Calculated properties

formula & space group & case & theory & result \\
\hline
ordered In$_{0.125}$Ga$_{0.875}$As & F-43m & - & r²SCAN & E$_{form}$ -0.43 eV per atom \\
TlSm$_2$Te & R-3m & - & r²SCAN+rVV10 & modulus of rigidity 27 GPa; Young's modulus of elasticity 70 GPa \\
PrTeI & Pmmn & - & HSE & volume 47.9 A^3/atom \\
Ru$_{15}$ZnY$_{16}$O$_{48}$ & P-1 & - & r²SCAN & modulus of rigidity 71 GPa; Young's modulus of elasticity 190 GPa \\
Al$_2$Rh$_5$As & Pbam & - & r²SCAN & net magnetic moment μ 0.00 Bohr magnetons per atom \\
Mg$_{12}$Ba & I4/mmm & - & GGA-PBEsol & B$_0$ 33 GPa \\
Ti5Si3C & P63/mcm & (11-20) surface & GGA-PBEsol & surface energy per unit area 2.43 J m⁻² \\
VCdAgO$_4$ & Pnma & - & HSE & theoretical band gap 3.53 eV \\